DFT results

GaP (F-43m), interstitial Zn at the P core of the Lomer edge dislocation, Burgers vector 1/2⟨110⟩, line along ⟨110⟩, glide plane (001), core structure: 5/7 ring, one defect per 15.4 Å of line | r2SCAN (remark: the crystal between the cell's cores is strongly sheared) | Zn nearest-neighbour distance at the dislocation core (q = 0): 2.30 angstrom | Loewdin partial charge of the zinc atom at the dislocation core, for overall defect charge 0: 1.25 e | distance of the lowest-energy site from the dislocation core centre, charge state 0: 3.9 angstrom | percentage excess in Voronoi volume, in the pristine core, at its preferred site in charge state 0: 11.2 %